DFT results

crystal	space group	method	remark	result
Nb3WO8	Pm-3m	r2SCAN	without LO-TO splitting	maximum zone-center phonon frequency (no LO-TO splitting) 549 cm-1
KLiS	P-6m2	PBEsol	doubtful	reciprocal of the direction-averaged inverse hole effective mass 1.143 m0